With r2SCAN+U, we obtain for rhombohedral MnSO3 (#148) (at a temperature of 300 K) a median heat-carrier MFP of 21 nm, a median group velocity of heat-carrying phonons of 3.0 km/s and a median τ of heat-carrying phonons of 6.1 ps.
With r2SCAN meta-GGA, we obtain for Ba2V2O7 (P-1) an εs of 14.3.
Calculations on holes in orthorhombic gallium aluminum nitride Ga2AlN3 (#44) with HSE06 + spin-orbit coupling yield a 600 K Seebeck coefficient when doped to 1e+18 carriers per cubic centimeter of 734 uV/K, a 600 K Seebeck coefficient when doped to 1e+19 carriers per cubic centimeter of 536 uV/K, a 600 K Seebeck coefficient when doped to 1e+20 carriers per cubic centimeter of 342 uV/K and a 600 K Seebeck coefficient when doped to 1e+21 carriers per cubic centimeter of 164 uV/K.
With r2SCAN+rVV10, we obtain for BaGdCuSe3 (Cmcm) (at 600 K) an ω at 50% κph accumulation (100 nm grains) of 44 1/cm and an ω at 90% κph accumulation (100 nm grains) of 112 1/cm.